Simulation summary

When Ca2Mg10Al3Ga (C2) is calculated with PET-OMat-S (machine-learned potential), the elastic Debye temperature θD is 310.3 K. We ran GGA-PBEsol on LaZnNiGe2 (I-4m2) and found that its DOS near EF (about ±0.4 eV) is 0.321 states/eV per atom. We ran PET-OMat-S (machine-learned potential) on SrAg2Te2 (P-3m1, no. 164) and found that its min. optical phonon freq. at Γ (imag. as negative) is 30.94 1/cm. When Co2PtPdSi2 (P-4m2, no. 115) is calculated with HSE06, the calculated band-gap energy is 0.00 eV. When a neutral In interstitial in In5As2Sb3 (C2/m) (30-atom cell) is calculated with r²SCAN, the DOS near EF (about ±0.4 eV) is 0.421 states/eV per atom. We ran GGA-PBEsol on a (101) slab of Ca3W2N6 (I4/mmm, no. 139) (film 11.4 angstroms in thickness) and found that its electron affinity χ is 3.51 eV. We ran HSE06 on CaH4O2Br2 (C2/m) and found that its calculated band-gap energy is 6.17 eV. We ran SG4 on an Al_{Si} center in ZrCoSi (Pnma, no. 62) (on 1 of 8 sublattice sites) and found that its substitution energy E_sub is 1.58 eV.